At the BEEF-vdW level, Cu3 Fr1 Na2 P2 (space group R-3m, No. 166) (remark: doubtful: it includes the strain energy of another functional's geometry) shows a formation energy of -0.32 eV per atom. According to HSE12, Ti2ZnN MAX phase has a DOS near E_F (about ±0.4 eV) of 0.306 states/eV per atom. According to SCAN, a neutral vacant Cd site (next to 3 S and 1 Se) in Cd3 Mg3 S5 Se1 (space group Pm, No. 6) (24-atom cell) (remark: doubtful: the moment doesn't fit the electron count, so bands are partly filled on this k-mesh) has a net magnetic moment of the simulation cell (spin only) of 1.895 μB and a maximum atom-resolved spin moment of 0.393 μB. According to r2SCAN+SOC, CsCl-type LaTl (space group Pm-3m) (remark: doubtful: it includes the strain energy of another functional's geometry) has a formation energy of -0.60 eV per atom. According to MEAM (force field), Co2 Fe2 Mn3 (space group R3m, No. 160) (remark: without LO-TO splitting) has a maximum zone-center phonon frequency (no LO-TO splitting) of 268 cm⁻¹. According to r²SCAN, C5 Hf2 Nb2 Ti1 (space group R-3m, No. 166) has a DOS near E_F (about ±0.4 eV) of 0.234 states/eV per atom. At the r²SCAN level, a Re atom occupying a Mo lattice site (8-fold site) in C1 Ge3 Mo5 (space group P63/mcm, No. 193) (1 in 20) shows a lattice parameter a of 7.411 Å, a cell parameter along the c axis of 5.296 Å, an average distance from the dopant site to its 8 nearest neighbors of 2.616 Å and a change in average atomic volume of -0.235 %. At the optB88-vdW level, a neutral vacant Cu site (next to 6 Cu and 6 Pt) in Cu3 Pt2 (space group P42/m, No. 84) (40-atom cell, Cu-rich) (remark: doubtful: it includes the strain energy of another functional's geometry) shows a formation energy of 1.49 eV. At the HSE06 level, Nb3C2 (space group R-3c) shows a DOS near E_F (about ±0.4 eV) of 0.371 states/eV per atom. At the SevenNet-0 (machine-learned potential) level, Ni3AgAl4 (space group R3m) shows a mean atomic volume of 14.6 Å³/atom. According to LDA, an I atom occupying a Se lattice site (site 4 of 6) in Ge2 Se3 Sn2 Te1 (space group Pm, No. 6) (1 in 12) (remark: doubtful: it includes the strain energy of another functional's geometry) has a ΔE_sub of 0.12 eV. At the MACE-MPA-0 (machine-learned potential) level, Ga2 Ni1 Rh3 (space group P-3m1, No. 164) shows a Voigt–Reuss–Hill shear modulus of 57.23 GPa, a Young's modulus (Voigt–Reuss–Hill average) of 156.7 GPa, a C11 of 303.9 GPa, a C12 of 167.9 GPa, a C13 of 129.9 GPa and a C33 of 327.6 GPa. At the PBEsol level, the Ge3 Si2 Sn1(100) surface (space group C2/m, No. 12) (17.2 Å film, hydrogen-capped) shows an EA of 3.92 eV. According to r2SCAN+rVV10, Co1 Hf2 Sn1 (space group P21/m, No. 11) (remark: doubtful: it includes the strain energy of another functional's geometry) has a formation energy of -0.35 eV per atom. At the PBEsol level, a neutral vacant Ag site (12-fold site) in Ag4 Hf1 Mg5 (space group P4/mmm, No. 123) (40-atom cell) shows a DOS near E_F (about ±0.4 eV) of 0.467 states/eV per atom. According to HSE06, Ag6 Ba1 Ga8 Pd2 Sr3 (space group Fmm2, No. 42) has a DOS near E_F (about ±0.4 eV) of 0.416 states/eV per atom.